Computed values

Substitutional palladium on the titanium site in rutile TiO<sub>2</sub> (charge +2, spin 1, about Cs symmetry, nucleus: Ti with 6 O at 1.82 to 2.18 Å, 2.18 Å from the atom with the most spin, mean of 2 alike) was studied in HSE06 hybrid DFT (remark: not checked against measurements; a lower, rearranged state exists), where its quadrupole coupling eQVzz/h of ⁴⁷Ti equals -19.0 MHz and its field-gradient asymmetry η equals 0.72.